* isolated Ag adatom on Cu(111) under 3% biaxial compressive strain: r²SCAN+rVV10 (remark: this method missed its lab check on metal adatoms) adsorption energy from the free atom (negative if bound) -2.732 eV
* a single Ag adatom on Al(110): RPBE (remark: the same calculation in r2SCAN+rVV10 missed its lab check on metal adatoms) adsorption energy from the free atom (negative if bound) -2.255 eV